Calculated properties

Compound & Space group & Case & Functional & Volume [Å³ per atom] \\
\hline
tetragonal KMgAs & P4/nmm & +1.5% biaxial strain parallel to (100) & PBE & 28 \\
monoclinic ordered Mg0.375Zn0.625O & Pm & uniaxial strain ε = +2% along [001] & LDA & 12 \\